First-principles data

When the (110) surface of Cs2SeCl6 (Fm-3m) (14.5 Å film) is calculated with DFT (LDA), the ionization potential is 6.96 eV.